We ran PET-OMat-S (machine-learned potential) on NdBiTe in P4/nmm and found that its B_0 is 49 GPa. When Mg6SnSiNF in F-43m is calculated with DFT (PBEsol), the B_0 is 67 GPa. We ran r2SCAN meta-GGA on Sc6In2BN in P4/mmm and found that its B_0 is 96 GPa. When Ba5Hf4O13 in I4/mmm is calculated with MACE-MPA-0 (machine-learned potential), the B_0 is 140 GPa.